Calculated properties

With GGA-PBE, we obtain for MgSeO4 in Cmcm a maximum first-shell bond length around magnesium of 2.182 Å. With GGA-PBEsol, we obtain for orthorhombic CdMgSSe in Pmm2 (under uniaxial strain of +1% in the [010] direction) a maximum first-shell bond length around magnesium of 2.563 Å and an average transverse strain of -0.373 %. With GGA-PBE, we obtain for orthorhombic Zn$_{4}$MgSeTe$_{4}$ in Imm2 (under uniaxial strain of -1.2% in the [001] direction) a maximum first-shell bond length around magnesium of 2.780 Å and an average transverse strain of 0.438 %. Calculations on MgZn2O3 in Cm (+2.4% uniaxial strain along [100]) with GGA-PBE yield a maximum first-shell bond length around magnesium of 2.006 Å and an average transverse strain of -0.795 %. With GGA-PBE, we obtain for monoclinic Cd$_{2}$Mg$_{2}$Se$_{3}$Te in Cm ((001)-plane biaxial strain: +2.4%) a maximum first-shell bond length around magnesium of 2.834 Å and an out-of-plane strain normal to (001) of -2.926 %. Calculations on monoclinic Ta$_{2}$HfMgO$_{8}$ in C2 (under uniaxial strain of -0.5% in the [001] direction) with GGA-PBE yield a maximum first-shell bond length around magnesium of 2.261 Å and an average transverse strain of 0.172 %. Calculations on orthorhombic ZnCuMg in Imma (under uniaxial strain of +3% in the [100] direction) with GGA-PBEsol yield a maximum first-shell bond length around magnesium of 3.101 Å and an average transverse strain of -0.573 %. Calculations on monoclinic ordered Mg$_{0.125}$Zn$_{0.875}$O in Cm (under uniaxial strain of +2% in the [100] direction) with GGA-PBEsol yield a maximum first-shell bond length around magnesium of 1.985 Å and an average transverse strain of -0.684 %. With r2SCAN+D3(BJ), we obtain for orthorhombic SnMgO$_{2}$ in Imma a maximum first-shell bond length around magnesium of 1.989 Å. Calculations on MgCd7Se3Te5 in Cm (+1% uniaxial strain along [010]) with GGA-PBE yield a maximum first-shell bond length around magnesium of 2.856 Å and an average transverse strain of -0.335 %. With r2SCAN meta-GGA, we obtain for orthorhombic ordered Mg$_{0.5}$Zn$_{0.5}$O in Pmc2$_{1}$ (under uniaxial strain of +1% in the [100] direction) a maximum first-shell bond length around magnesium of 1.979 Å and an average transverse strain of -0.371 %. Calculations on SrMgHfZrO6 in Pmm2 (at 4 GPa) with GGA-PBEsol yield a maximum first-shell bond length around magnesium of 2.076 Å and a volumetric change of -2.754 %.